Calculated properties

compound; symmetry; case; theory; remark; result
clean W(110); -; "HfI4 adsorbed on a full inhibitor layer of aniline (bound by aniline → C6H6N* + ½ H2; 2.0 per nm²), less one molecule per cell,, supercell area of 1.48 nm²"; transition-state theory on optB88-vdW//r2SCAN+rVV10; "not checked against measurements; with estimated vibrations"; "activation energy for molecular desorption from the Arrhenius equation at 250 °C 3.97 eV; log10(k_des/s⁻¹) for molecular desorption at 150 °C -28.5; log10(k_des/s⁻¹) for molecular desorption at 250 °C -19.5; log10(k_des/s⁻¹) for molecular desorption at 350 °C -13.3"
a single Ti adatom on Mo(110); -; -; RPBE; the same calculation in r2SCAN+rVV10 missed its lab check on barriers; hopping diffusion barrier E_hop along the lowest-barrier direction 0.330 eV
unsupported 8-cation-layer HfO2 (100) slab cleaved from the tetragonal P42/nmc phase; -; indexed with a = 3.6 Å, b = 3.6 Å, c = 5.2 Å, coverage of 1 HCl per 37 Å² on each surface; r2SCAN+rVV10; "not checked against measurements; rough, as the bare film leaves this phase"; adsorption energy per HCl relative to the bare film (negative if favorable) -2.053 eV
wurtzite GaN; P63mc; Ca on Ga's site, in its lowest form at each charge; DD-r2SCAN; not checked against measurements; "P_min (q = 0), lowest principal value of the elastic dipole tensor P_ij (P > 0 for expansion) 12.6 eV; P_2 (q = 0), elastic dipole tensor eigenvalue with P_1 ≤ P_2 ≤ P_3 (positive for expansion) 15.7 eV; maximum eigenvalue of the elastic dipole tensor P_ij for q = 0 (positive = expansive) 15.9 eV"
rhombohedral LaAlO3; R-3c; vacancy of O next to interstitial H, charge +1, C2 symmetry; HSE06 at r2SCAN's lattice; the H fills the vacancy; mean H–Al distance over 2 neighbors of the defect H atom in a 80-site cell with one k-point 2.012 Å
gas-phase reaction Ga(iPr)3 + NH3 → Ga(iPr)2(NH2) + C3H8; -; -; transition-state theory on PBE0-D3(BJ); "not checked against measurements; the barrier from the reactants' complex may be much higher"; "common logarithm of the pseudo-unimolecular rate constant in s⁻¹ at 200 °C with the co-reactant at 100 Pa -3.4; common logarithm of the pseudo-unimolecular rate constant in s⁻¹ at 300 °C with the co-reactant at 100 Pa -2.3; common logarithm of the pseudo-unimolecular rate constant in s⁻¹ at 400 °C with the co-reactant at 100 Pa -1.6"
ZrO2 in non-crystalline form; -; reaction Zr-O + NH3 → Zr-NH2 + H-O of one molecule with one Zr-O bond, a single typical 2.02 Å bond between the attacked Zr (bound to 7 O) and the leaving O (bound to 3 Zr, angles to the bond 107° and 145°); r2SCAN on r2SCAN+rVV10 geometries; "barely checked against measurements; a learned potential made the glass; other bonds change too; probably about 0.2 eV too low, to judge by coupled cluster on molecules; the search is unsure in glasses with a metal; the attacked bond doesn't fully break"; E(TS) − E(free molecule) − E(empty glass) 3.22 eV
Ag-Sc-Al compound Ag2ScAl; Fm-3m; structure optimized with r2SCAN; r2SCAN with spin–orbit coupling + Boltzmann transport with a constant mean free path; not checked against measurements; "orbital contribution to the transverse MR ratio (3-axis avg., B·λ = 100 T·nm) 0.84 %; orbital contribution to the transverse MR ratio (3-axis avg., B·λ = 1000 T·nm) 44 %; longitudinal orbital magnetoresistance Δρ/ρ at Bℓ = 100 T nm, averaged over three axes 0.33 %; longitudinal orbital magnetoresistance Δρ/ρ at Bℓ = 1000 T nm, averaged over three axes 6.0 %"